Calculations on benzoic acid adsorbed on a-SiO2 (4.1 OH/nm²) (10 Pa gas pressure, 1.45 nm² cell) with transition-state theory on rev-vdW-DF2//r2SCAN+rVV10 (remark: not checked against measurements; one patch of a glass that a learned potential made; the slab has a lower form) yield a log10 of the equilibrium fractional coverage by the intact molecule at 250 °C, ignoring reactions of -2.8.
With transition-state theory on HSE06-D3(BJ)//r2SCAN+rVV10, we obtain for tetrakis(dimethylamido)hafnium adsorbed on a full inhibitor layer of trichloro(propyl)silane (bound by Si(nPr)Cl3 + H* → SiC3H7Cl2* + HCl; 2.6 per nm²), less one molecule per cell, on amorphous Si3N4 with 4.3 NH2 and 4.3 NH per 100 Å² of surface (10 Pa gas pressure, 1.16 nm² cell) (remark: not checked against measurements; a better pose may have been missed; one patch of a glass that a learned potential made; the slab has a lower form; with estimated vibrations) a log10 of the equilibrium fractional coverage by the intact molecule at 250 °C, ignoring reactions of -9.5.
With transition-state theory on r2SCAN+rVV10, we obtain for trichloro(cyclopentadienyl)hafnium adsorbed on a full inhibitor layer of bis(dimethylamino)dimethylsilane (bound by SiMe2(NMe2)2 + H* → SiC4H12N* + C2H7N; 1.7 per nm²), less one molecule per cell, on a-HfO2 (6.7 OH/nm²) (10 Pa gas pressure, 1.19 nm² cell) (remark: not checked against measurements; one patch of a glass that a learned potential made; with estimated vibrations) a log10 of the equilibrium fractional coverage by the intact molecule at 250 °C, ignoring reactions of -3.8.
Calculations on tetrakis(tert-butoxo)hafnium adsorbed on a full inhibitor layer of (dimethylamino)trimethylsilane (bound by SiMe3(NMe2) → SiC5H14N* + ½ H2; 1.9 per nm²), less one molecule per cell, on clean Ru(0001) (10 Pa gas pressure, 1.57 nm² cell) with transition-state theory on r2SCAN+rVV10 (remark: not checked against measurements; the inhibitors move aside, over an unknown barrier; with estimated vibrations) yield a log10 of the equilibrium fractional coverage by the intact molecule at 250 °C, ignoring reactions of -6.0.
Calculations on MoF6 adsorbed on NH2/NH3-terminated AlN(0001), with NH2 on 3/4 and NH3 on 1/4 of the topmost Al atoms (10 Pa gas pressure, 1.00 nm² cell) with transition-state theory on HSE06-D3(BJ)//r2SCAN+rVV10 (remark: not checked against measurements; includes a surface proton's move; the polar slab has an unscreened field) yield a log10 of the equilibrium fractional coverage by the intact molecule at 250 °C, ignoring reactions of -1.0.
Calculations on MoO2Br2 adsorbed on clean Cu(111) (10 Pa gas pressure, 0.88 nm² cell) with transition-state theory on rev-vdW-DF2//r2SCAN+rVV10 (remark: this method missed its lab check on desorption) yield a log10 of the equilibrium fractional coverage by the intact molecule at 250 °C, ignoring reactions of -3.4.
With transition-state theory on HSE06-D3(BJ)//r2SCAN+rVV10, we obtain for SiH2Cl2 adsorbed on p(2×2) asymmetric-dimer structure of clean Si0.5Ge0.5(100) (10 Pa gas pressure, 1.22 nm² cell) (remark: not checked against measurements; a lower, reacted state exists; one random arrangement of the alloy) a log10 of the equilibrium fractional coverage by the intact molecule at 250 °C, ignoring reactions of -6.3.
With transition-state theory on rev-vdW-DF2//r2SCAN+rVV10, we obtain for HfCl4 adsorbed on a full inhibitor layer of bis(dimethylamino)dimethylsilane (bound by SiMe2(NMe2)2 + H* → SiC4H12N* + C2H7N; 1.9 per nm²), less one molecule per cell, on model Ru native oxide: disordered RuO2 overlayer on Ru(0001), 3.8 OH per nm² (10 Pa gas pressure, 1.57 nm² cell) (remark: not checked against measurements; its electronic state is in doubt; one patch of a glass that a learned potential made; with estimated vibrations) a log10 of the equilibrium fractional coverage by the intact molecule at 250 °C, ignoring reactions of 0.0.
Calculations on MoO2Cl2 adsorbed on a full inhibitor layer of CF3COOH (bound by CF3COOH → C2OF3* + O* + ½ H2; 3.9 per nm²), less one molecule per cell, on clean Mo(110) (10 Pa gas pressure, 1.54 nm² cell) with transition-state theory on r2SCAN+rVV10 (remark: not checked against measurements; with estimated vibrations) yield a log10 of the equilibrium fractional coverage by the intact molecule at 400 °C, ignoring reactions of 0.0.
With transition-state theory on r2SCAN+rVV10, we obtain for acetone adsorbed on a-Al2O3 (7.2 OH/nm²) (10 Pa gas pressure, 1.11 nm² cell) (remark: not checked against measurements; includes a surface proton's move; one patch of a glass that a learned potential made; the slab has a lower form) a log10 of the equilibrium fractional coverage by the intact molecule at 250 °C, ignoring reactions of -3.3.
With transition-state theory on rev-vdW-DF2//r2SCAN+rVV10, we obtain for MoCl5 adsorbed on a full inhibitor layer of butanoic acid (bound by nPrCOOH → C4H7O* + O* + ½ H2; 4.0 per nm²) on clean W(110) (10 Pa gas pressure, 1.48 nm² cell) (remark: not checked against measurements; with estimated vibrations) a log10 of the equilibrium fractional coverage by the intact molecule at 400 °C, ignoring reactions of -6.8.
With transition-state theory on r2SCAN+rVV10, we obtain for bis(ethylcyclopentadienyl)ruthenium adsorbed on hydroxylated monoclinic ZrO2(-111) with 4.5 bridging OH nm⁻² (10 Pa gas pressure, 1.33 nm² cell) (remark: not checked against measurements) a log10 of the equilibrium fractional coverage by the intact molecule at 250 °C, ignoring reactions of -4.2.